Compound  Space group  Case  Method  Remark  Result
o-hafnium oxide  Pca2_1  silicon-for-hafnium substitution, net magnetization 0 μB (q = 0), 1 μB (q = -1), metastable geometry for q = 0  r²SCAN + one-dimensional multiphonon theory with HSE06 coupling  from an extrapolated curve; such values missed their lab check badly, and real capture can be far faster  direct multiphonon capture cross-section at 300 K (electron capture at charge 0) 8e-17 cm²
SiGe (F-43m) with Cd on 6.25% of the Si sites (1.5×10²¹ cm⁻³)  -  ordered alloy, periodic array of neutral dopants, at the undoped r2SCAN lattice, no spin-orbit coupling  HSE06 on r²SCAN geometries  not checked against measurements  shift of the valence band edge on doping (aligned at the host's cores) 0.566 eV; spectral weight kept by the valence band edge 70 %; share of the valence band edge on Cd 9.9 %; shift of the conduction band edge on doping (aligned at the host's cores) 0.140 eV; spectral weight kept by the conduction band edge 95 %; share of the conduction band edge on Cd 2.4 %
the reaction SiH4* → SiH3* + H* on Mo(321) precovered with 10.8 F per nm²  -  1.11 nm² cell  RPBE//rev-vdW-DF2  the layer rearranges into a higher form than its reference, and a lower one may exist; the saddle has no imaginary mode on a rigid slab  reverse activation barrier from the separately adsorbed products 0.32 eV
Ge vacancy near the interface in a HfO2/SiO2/Si0.75Ge0.25(001) stack, Si0.75Ge0.25 strained to Si  -  7.3 Å into the Si0.75Ge0.25 from interface 4, the lower (001) face of Si0.75Ge0.25 against SiO2, at a site bonded to 1 Ge + 3 Si, Fermi level at the VBM of Si0.75Ge0.25, against Ge  HISS  one site in one model; the defect moves or rebonds away from this site; not checked against measurements  formation energy (charge 0) 4.11 eV
α-alumina  -  lanthanum-for-aluminum substitution neighboring a lanthanum-for-aluminum substitution, charge 0, atom: O with 4 Al at 1.89 to 2.12 Å and 1 La at 2.85 Å, 2.8 Å from the defect  r2SCAN meta-GGA  -  Bader charge of O (ground state) -1.67 e; change in the Bader charge of O (from the perfect crystal) 0.00 e
thermal ALD of TiSi on Si-terminated TiSi(210) (axes b < c < a) from TiCpCl3, then SiH3Cl  -  doses: 10 Pa for 2 s then 100 Pa for 10 s, with 5 s purges  a mean-field microkinetic model on optB88-vdW//rev-vdW-DF2 (worse than guessing on published processes)  this model missed its lab check; the model has no sink for the precursor's carbon, so any that stays limits growth; some by-products' volatility is assumed; no growth of TiSi, with solid SiC favoured; that may be false, as this functional puts deposition too far uphill  net Si growth per cycle (400 °C) 0.023 atoms/nm²; net Ti growth per cycle (400 °C) 0.011 atoms/nm²
boron nitride  F-43m  rhodium-for-boron substitution  r2SCAN meta-GGA  -  Bader charge of the Rh atom (defect charge +2) 1.20 e; Bader charge of the Rh atom (defect charge +1) 1.07 e; Bader charge of the Rh atom (defect charge -1) 0.73 e; Bader charge of the Rh atom (defect charge -2) 0.48 e
rutile germanium dioxide  P4_2/mnm  yttrium-for-germanium substitution, charge 0, spin 1/2, about Cs symmetry, nucleus: Ge with 6 O at 1.87 to 1.92 Å, 3.22 Å from the atom with the most spin  PBEsol on HSE06 geometries  the isotropic part lacks core polarization  isotropic ⁷³Ge hyperfine coupling a 1.70 MHz; axial ⁷³Ge hyperfine coupling b (A∥ = a + 2b) -0.03 MHz
tungsten  Im-3m  ordered alloy with Zr substituting for 1 of 16 W atoms, neutral W15Zr supercell, space group Pm-3m  RPBE  -  mean lattice constant a (of the host's cell) 3.212 Å
2H-molybdenum diselenide  -  bismuth-for-molybdenum substitution  DD-RSH-CAM  spin-orbit coupling matters here, and is left out; a charge may not be stable; this method missed its lab check  transition level above valence band (+1/0) 0.05 eV; transition level below conduction band (+1/0) 1.34 eV
GaN  P63mc  S on N's site at the perfect basal screw dislocation, Burgers vector 1/3⟨11-20⟩, line along ⟨11-20⟩, core structure: shuffle set, in the middle of a six-membered ring, one defect per 12.7 Å of line  r2SCAN meta-GGA  this method missed its lab check in Si  binding energy to the dislocation (positive if they attract, charge +1) 0.93 eV
bare (111)-oriented Ir  -  band of the C-H stretch of CH bonded to two C and Co (5 modes per cell) at the reacting site after the step CoCp(CO)2 → Co(C5H5)(CO)* + CO*, slab model with a cell area of 1.0 nm²  rev-vdW-DF2  not checked against measurements; the product may have lower forms  infrared intensity (per cell, field normal to the surface) 0.2 km/mol